First-principles data

amorphous In-Ga-O with In:Ga = 1:5, O atom (bonded to 3 Ga; 3.12 Å from the defect) at interstitial H (charge -1; as H on metal; nearest metals Ga at 1.7 Å, Ga at 1.8 Å, Ga at 2.7 Å, Ga at 3.2 Å and Ga at 3.2 Å); DFT (r2SCAN) (remark: such values missed their lab check; a learned potential made the glass; usually not the lowest form at this charge); nuclear quadrupole coupling constant C_Q of ¹⁷O: 4.10 MHz; asymmetry ηQ of the quadrupole coupling tensor: 0.59
a-InGaZnO (In:Ga:Zn = 3:2:1), O atom (bonded to 3 In and 1 Zn; 3.35 Å from the defect) at interstitial H (charge +1; as a hydroxyl; nearest metals In at 2.3 Å, In at 2.5 Å, In at 2.6 Å, Zn at 2.7 Å and In at 2.8 Å); LAK on r2SCAN geometries (remark: such values missed their lab check; a learned potential made the glass; the sign means little, as η is near 1); nuclear quadrupole coupling constant C_Q of ¹⁷O: -2.15 MHz
amorphous In-Ga-Zn oxide (In:Ga:Zn = 10:1:1), O atom (bonded to 2 In, 1 Ga and 1 Zn; to 3 In and 1 Ga without the defect; 4.00 Å from the defect) at interstitial H (charge +1; as a hydroxyl; nearest metals Zn at 2.5 Å, In at 2.7 Å, In at 2.8 Å, In at 2.8 Å and In at 3.4 Å); DFT (r2SCAN) (remark: such values missed their lab check; a learned potential made the glass); nuclear quadrupole coupling constant C_Q of ¹⁷O: 3.03 MHz; asymmetry ηQ of the quadrupole coupling tensor: 0.45
a-InGaZnO (In:Ga:Zn = 1:1:4), O atom (neighbours Zn at 1.92 Å (which has 4 O), Zn at 1.97 Å (4 O), Zn at 2.03 Å (3 O), Zn at 2.04 Å (4 O); 3.44 Å from the defect) at an O vacancy (charge 0; the missing O was bonded to 4 Zn; nearest metals Zn at 1.6 Å, Zn at 1.9 Å, Zn at 1.9 Å, Zn at 3.0 Å and In at 3.6 Å); HSE06 on r2SCAN geometries (remark: such values missed their lab check; a learned potential made the glass; the sign means little, as η is near 1); nuclear quadrupole coupling constant C_Q of ¹⁷O: -1.04 MHz; asymmetry ηQ of the quadrupole coupling tensor: 0.97
amorphous Ga-Zn-O with Ga:Zn = 1:2, O atom (bonded to 1 Ga and 2 Zn at 1.80 to 1.91 Å), pristine, quenched model 5; r2SCAN with semicore states (remark: such values missed their lab check; a learned potential made the glass; the sign means little, as η is near 1); nuclear quadrupole coupling constant C_Q of ¹⁷O: 5.27 MHz
amorphous In-Zn oxide (In:Zn = 5:1), O atom (bonded to 4 In; 2.78 Å from the defect) at an O vacancy holding one H (charge +1; as H on metal; the missing O was bonded to 4 In; nearest metals In at 2.0 Å, In at 2.4 Å, In at 2.5 Å, In at 2.7 Å and Zn at 3.1 Å); HSE06 on r2SCAN geometries (remark: such values missed their lab check; a learned potential made the glass); nuclear quadrupole coupling constant C_Q of ¹⁷O: 2.61 MHz
a-InGaZnO (In:Ga:Zn = 3:1:1), O atom (bonded to 1 In and 3 Ga at 1.91 to 2.33 Å), pristine, quenched model 8; LAK on r2SCAN geometries (remark: such values missed their lab check; a learned potential made the glass); nuclear quadrupole coupling constant C_Q of ¹⁷O: 3.21 MHz
amorphous In-Ga-O with In:Ga = 1:2, O atom (bonded to 1 In and 2 Ga; 3.14 Å from the defect) at an O vacancy holding two H (charge 0; as two H on metals; the missing O was bonded to 2 In and 1 Ga; nearest metals Ga at 1.9 Å, Ga at 2.7 Å, In at 2.9 Å, Ga at 3.2 Å and In at 3.3 Å); DFT (r2SCAN) (remark: such values missed their lab check; a learned potential made the glass; the sign means little, as η is near 1); nuclear quadrupole coupling constant C_Q of ¹⁷O: 3.72 MHz; asymmetry ηQ of the quadrupole coupling tensor: 0.95
a-InGaZnO (In:Ga:Zn = 2:3:1), O atom (bonded to 2 In, 1 Ga and 1 Zn at 1.89 to 2.24 Å), pristine, quenched model 4; r2SCAN with semicore states (remark: such values missed their lab check; a learned potential made the glass); nuclear quadrupole coupling constant C_Q of ¹⁷O: 2.95 MHz
amorphous Ga-Zn-O with Ga:Zn = 5:1, O atom (bonded to 2 Ga and 1 Zn; 3.84 Å from the defect) (the lower in coupling of 2 such) at interstitial H (charge +1; as a hydroxyl; nearest metals Ga at 2.4 Å, Ga at 2.5 Å, Ga at 2.9 Å, Ga at 3.0 Å and Ga at 3.0 Å); HSE06 on r2SCAN geometries (remark: such values missed their lab check; a learned potential made the glass); nuclear quadrupole coupling constant C_Q of ¹⁷O: 4.15 MHz
a-InGaZnO (In:Ga:Zn = 5:1:6), O atom (bonded to 1 In and 2 Zn; 3.64 Å from the defect) at interstitial H (charge -1; as a hydroxyl; nearest metals Zn at 2.5 Å, Zn at 2.6 Å, Ga at 2.6 Å, Zn at 2.7 Å and Zn at 3.0 Å); DFT (r2SCAN) (remark: such values missed their lab check; a learned potential made the glass; it may ionize in a larger cell; metals trap two of the electrons, and in HSE06 such forms are almost never as stable as charge +1; includes a lasting rearrangement of the glass); nuclear quadrupole coupling constant C_Q of ¹⁷O: 3.92 MHz; asymmetry ηQ of the quadrupole coupling tensor: 0.56
amorphous Ga-Zn-O with Ga:Zn = 1:5, O atom (bonded to 1 Ga and 3 Zn; 2.72 Å from the defect) at an O vacancy (charge 0; the missing O was bonded to 4 Zn; nearest metals Zn at 1.6 Å, Zn at 1.7 Å, Zn at 1.9 Å, Zn at 2.4 Å and Zn at 3.1 Å); DFT (r2SCAN) (remark: such values missed their lab check; a learned potential made the glass); nuclear quadrupole coupling constant C_Q of ¹⁷O: -2.46 MHz; asymmetry ηQ of the quadrupole coupling tensor: 0.70
a-InGaZnO (In:Ga:Zn = 5:1:3), O atom (bonded to 3 In and 1 Zn at 2.00 to 2.32 Å), pristine, quenched model 6; r2SCAN with semicore states (remark: such values missed their lab check; a learned potential made the glass); nuclear quadrupole coupling constant C_Q of ¹⁷O: 1.92 MHz
a-InGaZnO (In:Ga:Zn = 1:4:1), O atom (bonded to 1 In, 2 Ga and 1 Zn; to 1 In, 1 Ga and 1 Zn without the defect; 3.44 Å from the defect) at an O vacancy holding one H (charge -1; as H on metal; the missing O was bonded to 2 Ga; nearest metals Ga at 1.9 Å, Ga at 2.3 Å, Zn at 2.6 Å, Ga at 2.9 Å and Zn at 3.0 Å); DFT (r2SCAN) (remark: such values missed their lab check; a learned potential made the glass; metals trap two of the electrons, and in HSE06 such forms are almost never as stable as charge +1); nuclear quadrupole coupling constant C_Q of ¹⁷O: -1.68 MHz; asymmetry ηQ of the quadrupole coupling tensor: 0.88
amorphous Ga-Zn-O with Ga:Zn = 1:1, O atom (bonded to 1 Ga and 3 Zn at 1.82 to 2.13 Å), pristine, quenched model 6; LAK on r2SCAN geometries (remark: such values missed their lab check; a learned potential made the glass); nuclear quadrupole coupling constant C_Q of ¹⁷O: 2.97 MHz
a-InGaZnO (In:Ga:Zn = 2:1:3), O atom (bonded to 2 In, 1 Ga and 1 Zn; 2.77 Å from the defect) at an O vacancy (charge 0; the missing O was bonded to 2 In and 1 Zn; nearest metals Zn at 1.3 Å, In at 2.1 Å, In at 2.2 Å, Ga at 2.9 Å and Ga at 3.0 Å); DFT (r2SCAN) (remark: such values missed their lab check; a learned potential made the glass; the sign means little, as η is near 1); nuclear quadrupole coupling constant C_Q of ¹⁷O: 3.35 MHz; asymmetry ηQ of the quadrupole coupling tensor: 0.93
amorphous In-Zn-O with In:Zn = 1:3, O atom (bonded to 1 In and 3 Zn; 3.05 Å from the defect) at an O vacancy holding two H (charge +2; as one H on metal and a hydroxyl; the missing O was bonded to 4 Zn; nearest metals Zn at 1.9 Å, Zn at 1.9 Å, Zn at 2.1 Å, Zn at 3.2 Å and Zn at 3.4 Å); DFT (r2SCAN) (remark: such values missed their lab check; a learned potential made the glass); nuclear quadrupole coupling constant C_Q of ¹⁷O: 2.53 MHz; asymmetry ηQ of the quadrupole coupling tensor: 0.71
a-InGaZnO (In:Ga:Zn = 3:1:2), O atom (bonded to 1 In, 2 Ga and 2 Zn; to 1 In, 2 Ga and 1 Zn without the defect; 3.44 Å from the defect) at an O vacancy with one H 3.3 Å away (charge -1; as H on metal; the missing O was bonded to 3 In and 1 Zn; the metals nearest to the vacant site are In at 1.7 Å, In at 2.1 Å, In at 2.5 Å, In at 2.7 Å and Zn at 3.7 Å); LAK on r2SCAN geometries (remark: such values missed their lab check; a learned potential made the glass; it may ionize in a larger cell; metals trap two of the electrons, and in HSE06 such forms are almost never as stable as charge +1); nuclear quadrupole coupling constant C_Q of ¹⁷O: 3.06 MHz
amorphous In-Zn-O with In:Zn = 1:1, O atom (bonded to 3 In and 1 Zn; 2.00 Å from the defect) at an O vacancy (charge +2; the missing O was bonded to 1 In and 3 Zn; nearest metals In at 1.9 Å, Zn at 2.2 Å, Zn at 2.6 Å, Zn at 3.0 Å and Zn at 3.3 Å); HSE06 on r2SCAN geometries (remark: such values missed their lab check; a learned potential made the glass; includes a lasting rearrangement of the glass); nuclear quadrupole coupling constant C_Q of ¹⁷O: -3.80 MHz
amorphous In-Zn oxide (In:Zn = 2:1), O atom (neighbours Zn at 1.87 Å (which has 4 O), Zn at 1.90 Å (4 O), Zn at 1.92 Å (4 O); 3.44 Å from the defect) at an O vacancy holding one H (charge -1; as H on metal; the missing O was bonded to 3 In; nearest metals In at 1.8 Å, In at 2.0 Å, In at 3.0 Å, In at 3.5 Å and Zn at 3.5 Å); HSE06 on r2SCAN geometries (remark: such values missed their lab check; a learned potential made the glass; it may ionize in a larger cell; metals trap two of the electrons, and in HSE06 such forms are almost never as stable as charge +1; includes a lasting rearrangement of the glass); nuclear quadrupole coupling constant C_Q of ¹⁷O: 4.62 MHz; asymmetry ηQ of the quadrupole coupling tensor: 0.64
amorphous Ga2O3, O atom (bonded to 3 Ga; 2.82 Å from the defect) at interstitial H (charge -1; as a hydroxyl; nearest metals Ga at 2.5 Å, Ga at 2.5 Å, Ga at 2.7 Å, Ga at 3.2 Å and Ga at 3.2 Å); DFT (r2SCAN) (remark: such values missed their lab check; a learned potential made the glass; metals trap two of the electrons); nuclear quadrupole coupling constant C_Q of ¹⁷O: 5.62 MHz; asymmetry ηQ of the quadrupole coupling tensor: 0.18
a-InGaZnO (In:Ga:Zn = 1:2:1), O atom (bonded to 1 In and 2 Ga; 3.33 Å from the defect) at an O vacancy holding one H (charge -1; as H on metal; the missing O was bonded to 1 In, 1 Ga and 1 Zn; nearest metals Ga at 1.6 Å, Zn at 1.7 Å, In at 2.5 Å, Zn at 3.2 Å and Ga at 3.2 Å); DFT (r2SCAN) (remark: such values missed their lab check; a learned potential made the glass; metals trap two of the electrons, and in HSE06 such forms are almost never as stable as charge +1); nuclear quadrupole coupling constant C_Q of ¹⁷O: 6.04 MHz; asymmetry ηQ of the quadrupole coupling tensor: 0.15
amorphous Ga-Zn-O with Ga:Zn = 2:1, O atom (bonded to 3 Ga at 1.84 to 2.22 Å), pristine, quenched model 3; LAK on r2SCAN geometries (remark: such values missed their lab check; a learned potential made the glass); nuclear quadrupole coupling constant C_Q of ¹⁷O: 5.36 MHz
In2O3 in the amorphous phase, O atom (bonded to 3 In; 3.05 Å from the defect) at an O vacancy holding one H (charge +1; as H on metal; the missing O was bonded to 4 In; nearest metals In at 2.0 Å, In at 2.3 Å, In at 2.4 Å, In at 2.8 Å and In at 4.0 Å); LAK on r2SCAN geometries (remark: such values missed their lab check; a learned potential made the glass); nuclear quadrupole coupling constant C_Q of ¹⁷O: 3.54 MHz